{"compound": "Li2HCl", "space_group": "R-3m", "method": "DFT (PBEsol)", "ΔHf [eV atom⁻¹]": -1.07}
{"compound": "hexagonal AlTiSiN (10-10) surface", "space_group": "P63mc, #186", "system": "4.9-Å-thick slab", "method": "r2SCAN meta-GGA", "remark": "doubtful: a label or description may not fit the structure that was computed", "EA [eV]": 3.77}
{"compound": "Bi2Se2Te", "system": "S on the Se site (3-fold site) in a sheet, 25% S doping", "method": "DFT-LDA", "remark": "doubtful", "ionization potential [eV]": 5.57}
{"compound": "tetragonal La2RuNi3Si4", "space_group": "P-4m2, #115", "method": "HSE06 hybrid DFT", "second-order elastic constant C33 [GPa]": 181.2, "second-order elastic constant C44 [GPa]": 102.8, "Poisson's ratio (Hill)": 0.241}
{"compound": "Ge2Si5C5Sn2", "space_group": "R3m", "system": "Pb substituting for Ge (site 2 of 2), 1 in 6", "method": "r2SCAN meta-GGA", "a-axis lattice constant [Å]": 3.426, "lattice constant c [Å]": 61.38, "⟨dNN⟩ (dopant site, 4-fold coordination) [Å]": 2.503, "ΔV/V (per-atom volumes) [%]": 1.301}
{"compound": "trigonal BaRu2O6 (11-20) surface", "space_group": "P-31m, #162", "system": "5.3-Å-thick slab", "method": "HSE06 hybrid DFT", "calculated electronic band gap [eV]": 0.88}
{"compound": "NaGeCl3", "space_group": "R3c", "system": "neutral Ge vacancy, 30-atom cell", "method": "DFT-LDA", "calculated max. energy gap near EF [eV]": 2.291, "calculated gap between the highest occupied and lowest unoccupied levels [eV]": 1.417}
{"compound": "tetragonal ZrNiSi (001) surface", "space_group": "I4/mmm, #139", "system": "12.9-Å-thick slab", "method": "r2SCAN meta-GGA", "mean density of states in a window of roughly ±0.2 eV centred on EF [states/eV per atom]": 0.545}
{"compound": "triclinic AlIn3Se10", "space_group": "P1, #1", "method": "Hartree-Fock", "remark": "doubtful: it includes the strain energy of another functional's geometry", "formation energy referenced to the Cc phases of In2Se5 and Al2Se5 [meV atom⁻¹]": 6.441}
{"compound": "CoNiInSb", "space_group": "Pmma", "method": "DFT (PBEsol)", "net magnetization [μ_B/atom]": 0.17}
{"compound": "rhombohedral Ba2Pd6CuP", "space_group": "R-3m, #166", "method": "DFT (PBEsol)", "mean density of states in a window of roughly ±0.4 eV centred on EF [states/eV per atom]": 0.401}
{"compound": "orthorhombic TlCuZrSe3 (110) surface", "space_group": "Cmcm, #63", "system": "11.0-Å-thick slab", "method": "DFT (PBEsol)", "specific surface energy [J m⁻²]": 0.49}
{"compound": "AgCuSnTe3", "space_group": "P21/m", "system": "(010) surface, 6.4 Å film", "method": "PET-OMat-S (machine-learned potential)", "specific surface energy [J m⁻²]": 0.30}
{"compound": "trigonal BaCa2MgSi2O8", "space_group": "P-3, #147", "system": "Na on the Ca site, 1 out of 6", "method": "PBEsol+SOC", "M_tot per cell [μB]": 0.999, "max. atomic spin moment ms [μB]": 0.175, "maximum absolute m_orb over all atomic sites [μB]": 0.011}
{"compound": "orthorhombic Cu2ZnSnO4", "space_group": "Pmm2, #25", "system": "Ga on the Zn site, 1 out of 4", "method": "r2SCAN+D3(BJ)", "substitution energy [eV]": -0.48}
{"compound": "In4NP3", "system": "(11-20) surface slab, about 10 Å thick, with arsenic in place of the outermost phosphorus", "method": "HSE06 hybrid DFT", "EA [eV]": 4.17}